DFT results

[r2SCAN meta-GGA] Au2 Mg3 Zn1 (space group Cmmm): average formation energy E_f for a vacancy set = 0.31 eV